Simulation summary

WIr<sub>2</sub>In intermetallic (P4/mmm), (110) surface plane, 4.0-Å-thick slab
functional: PBEsol
calculated bandgap: 0.00 eV

barium strontium silicide (BaSrSi) (Pnma)
functional: HISS+SOC
calculated bandgap: 0.50 eV

BaPdO3 (P63mc), (11-20) surface, 8.5 Å film
functional: vdW-DF-cx
calculated bandgap: 1.11 eV

hafnium titanium oxide (Hf<sub>2</sub>TiO<sub>6</sub>) (P4<sub>2</sub>/mnm), (001) surface plane, 18.7-Å-thick slab
functional: r²SCAN+D3(BJ)
calculated bandgap: 3.13 eV